Calculated properties

[DFT-r2SCAN] AgCu2Sn (space group R3m), at 4 GPa: density of states within about 0.2 eV of the Fermi level = 0.205 states/eV per atom
[vdW-DF-cx] TiMoS2Se2 (space group P3m1) (remark: doubtful): density of states within about 0.2 eV of the Fermi level = 0.212 states/eV per atom
[DFT (LDA)] lanthanum nickel silicide LaNiSi (space group I41md, no. 109): volume = 19.2 Å³/atom
[DFT-PBEsol] tungsten vanadium sulfide WVS4, two-dimensional crystal, in-plane ε_xx = ε_yy = +1.5%: calculated band gap = 0.00 eV